[HSEsol] SnCdTlKTe4 [I222], (001) slab, 12.7 Å thick: computed direct band gap = 1.887 eV
[sX-LDA] ScLiI4 [C2/m]: computed direct band gap = 2.344 eV
[HSE12s] ZrLaSbO6 [P312], (11-20) slab, 8.1 Å thick: computed direct band gap = 4.528 eV
[HSE12] Nb4GeSe8 [F-43m], (001) slab, 5.2 Å thick: computed direct band gap = 0.580 eV
[HISS] MgHN [Ama2], (110) slab, 5.3 Å thick: computed direct band gap = 3.689 eV
[HISS] InFrO2 [I-42d]: computed direct band gap = 3.908 eV
[r2SCAN+rVV10] ZnBeS2, slab model of the (11-20) surface, ~7 Å slab cut parallel to {110} of the cubic parent structure, with Se occupying the outermost S sites: computed direct band gap = 3.761 eV
[HSE06] HgSr2Ge [Fm-3m], (110) slab, 5.5 Å thick: computed direct band gap = 0.548 eV